Simulation summary

crystal & symmetry & case & functional & remark & theoretical band gap [eV] & measured \\
\hline
magnesium germanium phosphide & P-4m2, no. 115 & -1% uniaxial strain along [100] & LDA & doubtful: the gap is so narrow that the bands may be crossed or inverted & 0.04 & unstrained MgGeP2 (sphalerite, F-43m): band gap = 2.0 eV \\